{"formula": "spinel ZnGa2O4", "sg": "Fd-3m", "case": "+1% uniaxial strain along [111]", "xc": "DFT-PBEsol", "volume [Å³ per atom]": 10.4}
{"formula": "PbO", "sg": "P4/nmm", "measured": "density 9.3 g/cm³ (litharge (tetragonal)), a = 3.976, c = 5.025 Å (tetragonal)", "xc": "r2SCAN+rVV10", "density [g/cm³]": 10.05, "mean distance to the nearest neighbour [Å]": 2.223, "lattice constant a [Å]": 3.483, "lattice constant c [Å]": 6.078, "mean distance from the Pb site to its 4 nearest neighbours [Å]": 2.451}
{"formula": "monoclinic Si₅GeSb₈", "sg": "Pm, #6", "xc": "DFT-PBEsol", "remark": "doubtful", "density of states within about 0.4 eV of the Fermi level [states/eV per atom]": 0.294}
{"formula": "tetragonal Na₂Re₂AsP", "sg": "P4mm, #99", "case": "(001) in-plane biaxial strain of +1.5%", "xc": "PET-OMat-S (machine-learned potential)", "energy relative to the unstrained cell [meV/atom]": 3.571, "mean in-plane stress, positive in tension [GPa]": 2.000}